{"compound": "ordered InSe₀.₅S₀.₅", "space_group": "R3m, rhombohedral", "method": "PET-MAD-S 1.6+D3(BJ) (machine-learned potential)", "average volume per atom [Å³ per atom]": 27.8}
{"compound": "AuAg", "system": "(11-20) film, about 7 Å thick, with Pt for the outermost Ag", "method": "DFT-PBEsol", "calculated band-gap energy [eV]": 0.00}
{"compound": "ordered Cd₀.₅Zn₀.₅S", "space_group": "P3m1, trigonal", "system": "Mn_Zn defect (site 1 of 2), 1 out of 8", "method": "DFT-PBEsol", "energy of substitution [eV]": 0.64}
{"compound": "HfSn2Se6", "space_group": "C2/m", "system": "sheet, 1 layer", "method": "PBE+D3(BJ)", "enthalpy of formation [eV atom⁻¹]": -0.55}
{"compound": "CoCuAl₃", "space_group": "P3m1, trigonal", "method": "SevenNet-l3i5 (machine-learned potential)", "c44 [GPa]": 47.10}
{"compound": "alpha-Bi", "system": "(0001) face, 7.7 Å thick film", "method": "DFT-PBE", "remark": "doubtful: the k-mesh, or the interpolation on it, may be too coarse", "mean density of states in a window of roughly ±0.2 eV centred on EF [states/eV per atom]": 0.115}
{"compound": "TiSiC2", "space_group": "R3m", "system": "(11-20) surface, 8.0 Å film", "method": "MACE-MPA-0 (machine-learned potential)", "E_surf [J m⁻²]": 1.90}
{"compound": "HfWCN", "space_group": "P31m", "method": "DFT (LDA)", "enthalpy of formation [eV atom⁻¹]": -0.81}
{"compound": "Sn3PbS4", "space_group": "Pm-3m", "method": "DFT-PBE", "enthalpy of formation [eV atom⁻¹]": -0.42}
{"compound": "FeCoSi₄", "space_group": "R-3m, rhombohedral", "system": "neutral Vac_Fe defect, relative to the pure elements, supercell of 24 atoms", "method": "SevenNet-l3i5 (machine-learned potential)", "E_form [eV]": 1.37}
{"compound": "ullmannite NiSbS", "system": "(0 0 1) face, 5.9 Å thick film", "method": "DFT (r2SCAN)", "remark": "doubtful: it includes the strain energy of another functional's geometry", "E_surf [J m⁻²]": 0.51}
{"compound": "AlN", "system": "(10-10) face, 8.1 Å thick film", "method": "DFT-PBE", "calculated band-gap energy [eV]": 2.52, "lab value": "bulk AlN (2H, P63mc): band gap = 6.2 eV (direct)"}
{"compound": "CaCdCl₄", "space_group": "C2/m, monoclinic", "system": "two-dimensional (2D) nanosheet, 2 ML", "method": "LDA (VWN)", "calculated minimum vertical band gap [eV]": 3.701}
{"compound": "ordered In₀.₂₅Al₀.₇₅P", "space_group": "P3m1, trigonal", "system": "neutral Vac_In defect, 32-atom supercell", "method": "DFT (LDA)", "remark": "doubtful: the moment doesn't fit the electron count, so bands are partly filled on this k-mesh", "net magnetic moment of the simulation cell (spin only) [μ_B]": 0.899, "maximum spin magnetic moment on a single atom [μ_B]": 0.598}
{"compound": "ordered Zr₀.₅Ti₀.₅O₂", "system": "slab cut parallel to the (100) plane, approximately 10 Å thick, with Se on the outermost O sites", "method": "DFT-PBE", "ionization potential (IP) [eV]": 6.97}
{"compound": "AuNi₃Sn₄", "space_group": "P2/m, monoclinic", "method": "PET-OMat-S (machine-learned potential)", "enthalpy of formation [eV atom⁻¹]": -0.23}
{"compound": "ZnPt", "system": "slab cut parallel to the (001) plane, approximately 7 Å thick, with Al on the outermost Pt sites", "method": "DFT-PBEsol", "work function φ [eV]": 4.50}
{"compound": "BiNbS₂Se₂", "space_group": "Pm, monoclinic", "system": "two-dimensional (2D) nanosheet, 2 ML", "method": "PBE+D3(BJ)", "average nearest-neighbor distance [angstrom]": 2.523, "thickness d from the bottommost to the topmost atom [angstrom]": 8.931, "avg. interlayer spacing [angstrom]": 5.751}
{"compound": "ZrTa₂C₃", "space_group": "P-3m1, trigonal", "system": "Hf_Zr defect, 1 out of 4", "method": "MACE-MPA-0 (machine-learned potential)", "energy of substitution [eV]": -0.28}
{"compound": "Cu3Au-type PtNi₃", "system": "(1 1 1) face, 4.2 Å thick film", "method": "DFT-PBEsol", "magnetization M [μB per atom]": 0.65}
{"compound": "Na₃ScCl₆", "space_group": "P2₁/c, monoclinic", "system": "(0 1 0) face, 3.6 Å thick film", "method": "DFT (r2SCAN)", "E_vac − E_CBM [eV]": 4.31}
{"compound": "ordered Sr₀.₂₅Ca₀.₇₅Si₂", "space_group": "C222, orthorhombic", "method": "DFT-PBEsol", "average volume per atom [Å³ per atom]": 20.7}
{"compound": "Ga₇FeSe₈", "space_group": "Cm, monoclinic", "system": "dopants on mutually distant sites", "method": "PBE+D3(BJ)", "remark": "doubtful: the moment doesn't fit the electron count, so bands are partly filled on this k-mesh", "calculated gap between the highest occupied and lowest unoccupied levels [eV]": 0.000}
{"compound": "Ni2Si", "space_group": "Fm-3m", "system": "(110) surface, 16.9 Å film", "method": "DFT-PBE", "average nearest-neighbor distance [angstrom]": 2.283, "z_max − z_min of the slab's atomic positions [angstrom]": 15.09, "shortest nearest-neighbor distance [angstrom]": 2.254}